Calculated properties

1. RbCsMgBrCl₃ (space group No. 107), biaxial ε_∥ = +2%, (001) plane: DFT (PBEsol) lowest optical phonon frequency at Γ (imaginary shown as negative) 45.49 cm⁻¹
2. Pt₂Ag₃ (space group No. 71): SevenNet-l3i5 (machine-learned potential) (remark: without LO-TO splitting) highest-frequency Γ mode without LO–TO splitting 160 cm⁻¹
3. CaPb₂WO₆ (space group No. 12): DFT (r2SCAN) average electron effective mass 0.83 mₑ
4. TaAuZn₂ (space group No. 225): MACE-MPA-0 (machine-learned potential) formation energy 0.18 eV/atom
5. NiCuIn₄ (space group No. 123), keeping the NiAuIn₄ lattice: WC average DOS within approximately ±0.2 eV of the Fermi level 0.399 states/eV per atom
6. KHfTe₂ (space group No. 160): mTASK average DOS within approximately ±0.4 eV of the Fermi level 0.430 states/eV per atom
7. Ta5Ti3C4 (space group Cm): DFT (r2SCAN) average DOS within approximately ±0.4 eV of the Fermi level 0.589 states/eV per atom, maximum zone-centre vibrational frequency of the computational cell 710.4 cm⁻¹
8. KNaCdTe2 (space group I-4m2), on the lattice of KNaHgTe2: hybrid DFT (HSE06) calculated energy band gap 1.74 eV
9. Si₂CGe (space group No. 42), ε_[001] = -0.8%, uniaxial: GFN1-xTB (tight binding) (remark: without LO-TO splitting) highest-frequency Γ mode without LO–TO splitting 605 cm⁻¹
10. Sc2PBi (space group P63/mmc), at 1.5 GPa: LAK atomic volume 22.9 Å^3/atom
11. CdZn4S3Te2 (space group R3m), +0.75% biaxial strain in the (11-20) plane: DFT (r2SCAN) atomic volume 24.4 Å^3/atom
12. Ni₈Sn (space group No. 139): DFT (PBEsol) lowest optical phonon frequency at Γ (imaginary shown as negative) 142.3 cm⁻¹
13. HfIr2In (space group P4/mmm): DFT (r2SCAN) average DOS within approximately ±0.2 eV of the Fermi level 0.290 states/eV per atom, avg. Fermi velocity v_F 6.685 10⁵ m/s, direction-averaged Drude plasma frequency 4.691 eV, intraband plasma frequency ω_p (E ∥ ab) 2.202 eV, c-axis Drude plasma frequency 7.504 eV, direction-averaged ρλ 16.00 10⁻¹⁶ Ω m²
14. LiSn₂Cl₅ (space group No. 1): DD-r2SCANH+SOC calculated energy band gap 4.05 eV
15. Pt₂Au (space group No. 139): PET-OMat-S (machine-learned potential) lowest optical phonon frequency at Γ (imaginary shown as negative) 74.59 cm⁻¹
16. InSbSeTe₂ (space group No. 12): rVV10 (remark: without LO-TO splitting) highest-frequency Γ mode without LO–TO splitting 166 cm⁻¹
17. CsRb₂LaI₆ (space group No. 146): PET-MAD-S 1.6+D3(BJ) (machine-learned potential) (remark: without LO-TO splitting) highest-frequency Γ mode without LO–TO splitting 128 cm⁻¹
18. KAgGa2S4 (space group I-42m): hybrid DFT (HSE06) formation energy -0.78 eV/atom
19. TaW₂CN₂ (space group No. 38): rMS-RPBEl (remark: doubtful: it includes the strain energy of another functional's geometry) formation energy -0.25 eV/atom
20. LuBrI₂ (space group No. 11), biaxial ε_∥ = -1.5%, (010) plane: rVV10 (remark: without LO-TO splitting) highest-frequency Γ mode without LO–TO splitting 156 cm⁻¹
21. YLu3Zn2In2 (space group P-4m2): DFT (r2SCAN) atomic volume 23.3 Å^3/atom
22. YMnAl₂ (space group No. 63): PET-OMat-S (machine-learned potential) formation energy -0.32 eV/atom
23. HfPt₂Au (space group No. 139): DFT-LDA formation energy -0.92 eV/atom
24. aluminum orthoniobate (space group No. 119), biaxial ε_∥ = +1%, (001) plane: PET-OMat-S (machine-learned potential) atomic volume 12.0 Å^3/atom